Simulation summary

With DFT-r2SCAN, we obtain for Mn5PtGa2O12 (manganese platinum gallium oxide) (space group Immm, #71) a cell volume per atom of 9.9 A^3/atom.
With DFT-r2SCAN, we obtain for ScMgGe (scandium magnesium germanide) (space group Pnma, #62) a cell volume per atom of 19.5 A^3/atom.
With diffusion Monte Carlo on cohesion (with LDA's fixed nodes, against r2SCAN+rVV10), we obtain for CdI2-type MgI2 (space group P-3m1) a cohesive energy correction ΔE_coh from diffusion quantum Monte Carlo of -0.10 eV/atom.
With r2SCAN+rVV10, we obtain for BaMgS4Si (space group Ama2, #40) a formation enthalpy of -1.60 eV/atom.
Calculations on SrIF (space group P4/nmm) with DFT-r2SCAN yield an electronic contribution to the dielectric constant from r2SCAN of 3.09.
Calculations on Cs2KP (cesium potassium phosphide) (space group F-43m, #216) with DFT-HSE06 yield a calculated bandgap energy of 1.80 eV.
With DFT-PBEsol, we obtain for Cs4BaU3O12 (space group Im-3) a calculated smallest valence-to-conduction band separation at the same k-point of 2.01 eV.
Calculations on perovskite NdO3V with r2SCAN+U yield a ρ_calc of 6.79 g/cm³ and an energy above the convex hull of competing phases of -109 meV per atom. In experiments on it, the density is 6.868 g/cm³ (perovskite, from unit-cell volume).